First-principles data

Formula  Space group  Functional  Elastic shear modulus [GPa]  Tensile modulus [GPa]
W6Fe7 mu phase  -  r2SCAN meta-GGA  112  286
Zn2SiSe4  I-4  r2SCAN meta-GGA  28  70
LiScSi2  Pnma  r2SCAN meta-GGA  45  111
Mn2Co21B6  Fm-3m  r2SCAN meta-GGA  89  232